Computed values

* bare (001) surface of monoclinic HfO2, F atom (bonded to S; one of 5 alike) of intact adsorbed SF6, θ = 0.95 nm⁻²: PBEsol ΔSCF on r²SCAN+rVV10 geometries (remark: not checked against measurements; the surface is metastable, as it has a lower form; less sure, as electrons probably drifted into a level that the hole pulls down) chemical shift ΔE_b of the fluorine 1s binding energy relative to fluorine bonded to sulfur in SF6 vapour -0.39 eV
* β-silicon nitride, substitutional Re impurity at the Si site (Re(Si)), charge +1, spin 1, about Cs symmetry, nucleus: Si with 4 N at 1.72 to 1.74 Å, 3.09 Å from the atom with the most spin, mean of 2 alike: PBEsol on HSE06 geometries (remark: the isotropic part lacks core polarization) isotropic ²⁹Si hyperfine parameter A_iso -13.7 MHz, ²⁹Si dipolar hyperfine coupling T (A∥ = a_iso + 2T) -0.87 MHz